Computed values

RhCp(CO)2 adsorbed on Rh(211) precovered with 7.9 O per nm², 1.78 nm² cell by rev-vdW-DF2 (remark: the layer rearranges into a higher form than its reference, and a lower one may exist; an adsorbate's ring lies on the surface, and has nearly left its metal) => net adsorbate charge (Bader partitioning of the electron density) -0.19 e, work function shift upon adsorption -0.20 eV, top harmonic vibrational frequency of the adsorbed species 3114 1/cm
rutile (TiO2), point defect Co(Ti), charge -1, spin 2, about D2h symmetry, nucleus: Ti with 6 O at 1.94 to 1.99 Å, 3.55 Å from the atom with the most spin, mean of 4 alike by DD-PBE0 on HSE06 geometries (remark: hardly checked against measurements for such a metal; the ground state is unsure) => isotropic part of the ⁴⁷Ti hyperfine tensor -0.15 MHz, axial component of the ⁴⁷Ti hyperfine tensor, (A∥ − a_iso)/2 -0.19 MHz